DFT results

SrNb3F9 (space group P-1) / DFT-r2SCAN / magnetic moment per atom: 0.00 μB/atom
BiTa7O19 (space group P-6c2, no. 188) / DFT-r2SCAN / magnetic moment per atom: 0.00 μB/atom
SmTa26C27 (space group Cm, no. 8) / DFT-r2SCAN (remark: 4f moments left out) / magnetic moment per atom: 0.00 μB/atom
Li12Nb4O15(O2) (space group Cm) / DFT-HSE06 / magnetic moment per atom: 0.00 μB/atom
Tb2Ir3Si (space group P6_3/mmc, no. 194) / DFT-r2SCAN (remark: 4f moments left out) / magnetic moment per atom: 0.00 μB/atom
NbB (space group I4_1/amd, no. 141) / DFT-r2SCAN / magnetic moment per atom: 0.00 μB/atom
zeta-V2O5 / r2SCAN+U / magnetic moment per atom: 0.00 μB/atom
Sc5Pt9Si7 (space group P-6, no. 174) / DFT-r2SCAN / magnetic moment per atom: 0.00 μB/atom
Ti3Au4Sn4 (space group I-42m, no. 121) / DFT-r2SCAN / magnetic moment per atom: 0.00 μB/atom
Nb4Al4Si4C11 (space group R-3m) / DFT-r2SCAN / magnetic moment per atom: 0.00 μB/atom
NbS2 (space group Ama2, no. 40) / r2SCAN+rVV10 (remark: the magnetic order is undecided) / magnetic moment per atom: 0.00 μB/atom
ScIrMo4O12 (space group Cmm2, no. 35) / r2SCAN+U (remark: the magnetic order is undecided) / magnetic moment per atom: 0.33 μB/atom